{"compound": "Ba4BiTe2Cl", "space_group": "I4/mmm", "method": "r2SCAN+rVV10", "effective hole mass parallel to the ab plane [m₀]": 0.35, "c-axis hole effective mass [m₀]": 0.63}
{"compound": "Li₄GaAl₃O₈", "space_group": "No. 166", "method": "r2SCAN", "effective hole mass parallel to the ab plane [m₀]": 2.4, "c-axis hole effective mass [m₀]": 2.6}